Calculated properties

the reaction cyclo[C(CH2CH3)(SiCl)CHCHCHCH]* → (EtCp)* + SiCl* on Co/Si-terminated CoSi2(110); optB88-vdW//rev-vdW-DF2 (remark: not checked against measurements); reaction energy (each species adsorbed separately): -0.08 eV
Ti(CH3)Cl3* dissociation into Ti(CH2)Cl3* and H* on Si-terminated C54 TiSi2(111) with 8.8 Si adatoms per nm², periodic surface cell of 1.36 square nanometres; harmonic transition-state theory on rev-vdW-DF2 (remark: this method missed its lab check on clean surfaces' barriers; only an estimate, as no saddle converged; may be too fast, as any rise to the separated fragments isn't counted); log10 of the forward rate constant in s⁻¹ (200 °C): 3.2; log10 of the forward rate constant in s⁻¹ (300 °C): 4.7; log10 of the forward rate constant in s⁻¹ (400 °C): 5.7; log10 of the reaction probability per collision from the gas (300 °C): -8.1
clean Co(0001), surface Co atom (bonded to 9 Co, and to C and O of the adsorbate; 0.1 Å above the adsorbate-free surface's top heavy atom) beside the adsorbed product of the step OMe* → H2C=O* + H* (earlier: OMe is adsorbed alone), surface coverage 1.19 nm⁻²; RPBE ΔSCF on r2SCAN+rVV10 geometries (remark: the product may have lower forms; about the mean of a spin-split line); core-level Co 2p3/2 binding-energy shift (relative to the substrate's own line): -0.01 eV
(110) surface of germanium with every outermost atom terminated by a single hydrogen atom, etch step (*Ge)(*GeH)2Ge• + CH3Cl(g) → (*Ge)(*GeH)2GeCl + CH3(g) (the dangling bond taking Cl from CH3Cl), lateral cell size: 1.36 nm²; HSE06-D3(BJ)//r2SCAN+rVV10 (remark: not checked against measurements); adsorption energy before reaction (negative if bound): -0.26 eV; reaction energy (from the separated reactants to the separated products): -0.07 eV; reaction energy (from the separated reactants to the adsorbed products, before desorption): -0.22 eV; desorption energy of the gaseous product: 0.15 eV
amorphous oxide of In and Ga in the atomic ratio 1:1, metal with a share of the trapped electrons at an O vacancy (charge 0); HSE06 on r2SCAN geometries (remark: such values missed their lab check; a learned potential made the glass; some sites may ionize in a larger cell; some sites aren't minima in HSE06; some sites include a lasting rearrangement of the glass); size of the quadrupole coupling C_Q of ⁷¹Ga (mean over 30 sites where that is Ga): 19.3 MHz; size of the quadrupole coupling C_Q of ⁷¹Ga (lowest of 30 sites where that is Ga): 9.8 MHz; size of the quadrupole coupling C_Q of ⁷¹Ga (highest of 30 sites where that is Ga): 40.2 MHz; scatter (1σ) of the size of the quadrupole coupling C_Q of ⁷¹Ga (over 30 sites where that is Ga): 5.8 MHz; size of the quadrupole coupling C_Q of ⁷¹Ga (mean over the 24 sites where it's bonded to 3 O): 20.0 MHz; size of the quadrupole coupling C_Q of ⁷¹Ga (mean over the 6 sites where it's bonded to 4 O): 16.7 MHz
cubic trimolybdenum silicide in Pm-3n, No. 223, free-standing (110) nanofilm (thickness 0.43 nm), conduction along [1-10] at 300 K, 5 layers of atoms, each face ending in silicon; RPBE on rescaled r2SCAN geometries (remark: not checked against measurements); ballistic conductance per width (Fermi level shifted by +0.2 eV): 3.55 G₀/nm
Al in place of Ru at the RuAl(110) / TiN(111) (Ti-terminated) coincidence interface, one antisite atom per 1.64 nm², 13:21 coincidence of surface cells, 11.3° rotation, TiN strained by 1.7% and -1.2%; r²SCAN (remark: not checked against measurements; an idealized interface, with no sites tried inside the TiN); segregation energy from a substitutional site in bulk RuAl (negative if bound) (most stable site): 0.03 eV
single Pb adatom on clean NiSi(010) (Pnma setting with b as the shortest axis); rev-vdW-DF2 (remark: the same calculation in r2SCAN+rVV10 missed its lab check on metal adatoms; the thin slab distorts; the surface is metastable, as it has a lower form); adsorption energy from the free atom (negative if bound): -3.921 eV
gaseous BH2Et, name: ethylborane; binary-encounter-Bethe (BEB) theory on G0W0 levels//ωB97X-D3(BJ) (remark: not checked against measurements); electron energy at the peak of the ionization cross section: 70 eV
4H-SiC (P63mc) with V on 6.25% of the Si sites (3.0×10²¹ cm⁻³), periodic array of neutral dopants, site beside 4 C (quasi-cubic), at the undoped r2SCAN lattice, no spin-orbit coupling; TASK on r2SCAN geometries (remark: not checked against measurements); shift on doping of the fourth-lowest level into which the conduction band edge splits (majority spin): 1.168 eV; spectral weight of the fourth-lowest level into which the conduction band edge splits (majority spin): 8 %
a regular Ge-Ge bond with added F near the interface of GeO2 on Ge(001), 1.1 Å into the Ge from interface 1; r²SCAN (remark: one site in one model; the same calculation in HSE06 missed its lab check); transition level above valence band of Ge (+1/-1): 0.08 eV
O_i near the a-HfO2/a-InGaZnO4 interface, 0.7 Å inside amorphous InGaZnO4 from interface 2, 1×Hf + 1×In + 1×O bonding in charge state +1, 2×Hf + 1×In in charge state -2; HISS (remark: one site in one model; one charge is only metastable; the glass itself may hold the carrier; the same calculation in HSE06 missed its lab check); transition level above valence band of amorphous InGaZnO4 (0/-1): 3.61 eV